First-principles data

Within r²SCAN, mode I cleavage on (101̄0) in SiO₂ (P3₁21, no. 152) (α-quartz structure, cut between atomic planes 0.61 Å apart, with Si outermost on one side and O on the other) is found to have a density of broken bonds of 7.5 per nm² and a longitudinal elastic stiffness along the plane's normal of 85 GPa.